DFT results

compound & space group & case & theory & remark & result \\
\hline
orthorhombic UBN & No. 63 & (100)-oriented surface, 3.5 Å film & DFT (PBEsol) & - & electronic density of states near the Fermi level (within about 0.2 eV) 2.648 states/eV per atom \\
tetragonal In$_{2}$GeSTe$_{2}$ & No. 107 & (110)-oriented surface, 8.9 Å film & DFT (r2SCAN) & doubtful: the cell's symmetry or starting geometry may have kept it from a lower structure & electronic density of states near the Fermi level (within about 0.2 eV) 0.354 states/eV per atom \\
tetragonal CaNiSi$_{3}$ & No. 107 & - & BEEF-vdW & - & electronic density of states near the Fermi level (within about 0.2 eV) 0.291 states/eV per atom \\
TiV2 & - & (10-10) film, about 13 Å thick, with Nb for the outermost V & DFT (r2SCAN) & - & electronic density of states near the Fermi level (within about 0.2 eV) 1.639 states/eV per atom \\
PdNiP & - & (100)-oriented film, about 14 Å thick (on the ordered crystal's own axes), with Co for the outermost Ni & hybrid DFT (HSE06) & - & electronic density of states near the Fermi level (within about 0.2 eV) 0.359 states/eV per atom \\
hexagonal TaNbInC & No. 187 & (11$\bar{2}$0)-oriented surface, 6.3 Å film & SG4 & - & electronic density of states near the Fermi level (within about 0.2 eV) 0.575 states/eV per atom \\
orthorhombic Nb$_{3}$B$_{4}$ & No. 71 & (010)-oriented surface, 6.6 Å film & hybrid DFT (HSE06) & - & electronic density of states near the Fermi level (within about 0.2 eV) 0.460 states/eV per atom \\
monoclinic Ca$_{3}$PdCu & No. 11 & (010)-oriented surface, 8.3 Å film & r²SCAN+SOC & - & electronic density of states near the Fermi level (within about 0.2 eV) 0.548 states/eV per atom \\
hexagonal HfNbCS & No. 187 & (11$\bar{2}$0)-oriented surface, 5.0 Å film & HISS & - & electronic density of states near the Fermi level (within about 0.2 eV) 0.320 states/eV per atom \\
GeSiCSn & Pmm2 & (010) surface, 9.4 Å film & r²SCAN+D3(BJ) & - & electronic density of states near the Fermi level (within about 0.2 eV) 0.308 states/eV per atom \\
orthorhombic MgNiSn$_{2}$ & No. 65 & (100)-oriented surface, 6.9 Å film & hybrid DFT (HSE06) & doubtful & electronic density of states near the Fermi level (within about 0.2 eV) 0.524 states/eV per atom \\
trigonal U$_{2}$PN$_{2}$ & No. 164 & (11$\bar{2}$0)-oriented surface, 3.7 Å film & DFT (PBEsol) & - & electronic density of states near the Fermi level (within about 0.2 eV) 2.137 states/eV per atom; electron spin polarization in an energy window around E$_{F}$ 95.32 % \\